Simulation summary

Task: estimate the HSE06 result for UPdSb2 (P4/nmm).
Answer: calculated band gap 0.00 eV

Task: estimate the HSE06 result for beryllium sulphide (P6_3mc).
Answer: calculated band gap 4.15 eV
In experiments on BeS (F-43m), the band gap is 5.5 eV.

Task: estimate the HSE06 result for C4H12CoO9 (Cc).
Answer: calculated band gap 4.06 eV

Task: estimate the HSE06 result for Er2FeSi2 (C2/m) (remark: 4f levels left out).
Answer: calculated band gap 0.00 eV

Q: What does HSE06 give for PdC10N2H10I2 (C2/m)?
A: The calculated band gap is 2.85 eV.

Q: What does HSE06 give for Nb3WTe7Se (R3m)?
A: The calculated band gap is 0.00 eV.

Q: What does r²SCAN give for PdZn4 (Cmmm)?
A: The calculated band gap is 0.00 eV.

Q: What does HSE06 give for yttrium sesquisulfide (P2_1/m)?
A: The calculated band gap is 2.00 eV.
When Y2S3 (monoclinic, P21/m) is measured, the band gap is 2.58 eV.